Calculated properties

free-standing (-111) slab of monoclinic (P21/c) ZrO<sub>2</sub> with 8 cation layers, each surface carrying 4 added H<sub>2</sub>O per 44 Å² by r2SCAN+rVV10 (remark: not checked against measurements; some molecules are loosely bound and turn easily; sensitive to the arrangement of H) => average bond length in cation layer 1 from the surface with the higher vacuum level 2.152 Å, average bond length in cation layer 2 from the surface with the higher vacuum level 2.143 Å, average bond length in cation layer 3 from the surface with the higher vacuum level 2.143 Å, average bond length in cation layer 4 from the surface with the higher vacuum level 2.143 Å, average bond length in cation layer 5 from the surface with the higher vacuum level 2.143 Å, average bond length in cation layer 6 from the surface with the higher vacuum level 2.142 Å
polar o-phase (Pca21) Hf<sub>0.5</sub>Zr<sub>0.5</sub>O<sub>2</sub> (011) film with 4 layers of metal ions and vacuum on both sides, polar axis along c, alternating Hf and Zr planes, 1 OH⁻ adsorbed on the positive surface and 1 H⁺ on the negative surface per 37 Å² cell by r2SCAN+rVV10 (remark: not checked against measurements) => average bond length in cation layer 1 from the positive polar surface 2.083 Å, average bond length in cation layer 2 from the positive polar surface 2.131 Å, average bond length in cation layer 3 from the positive polar surface 2.143 Å, average bond length in cation layer 4 from the positive polar surface 2.082 Å
suspended 6-cation-layer-thick membrane cut parallel to the (101) plane of polar orthorhombic HfO<sub>2</sub> (Pmn2_1), surfaces labeled by the direction of P in the as-cut film, nothing adsorbed, axes of the 3.4 × 5.1 × 3.8 Å cell by r2SCAN+rVV10 (remark: not checked against measurements; the film left that phase as it relaxed, and what it became depends on the search) => average bond length in cation layer 1 from the positive polar surface 2.051 Å, average bond length in cation layer 2 from the positive polar surface 2.110 Å, average bond length in cation layer 3 from the positive polar surface 2.117 Å, average bond length in cation layer 4 from the positive polar surface 2.117 Å, average bond length in cation layer 5 from the positive polar surface 2.110 Å, average bond length in cation layer 6 from the positive polar surface 2.051 Å